Ca2Zn3Sn6 (Cmcm), element: Sn by r²SCAN => site-to-site spread in ¹¹⁹Sn isomer shift (δ_max − δ_min) 0.40 mm/s, ¹¹⁹Sn Mössbauer quadrupole splitting ΔEQ 0.53 mm/s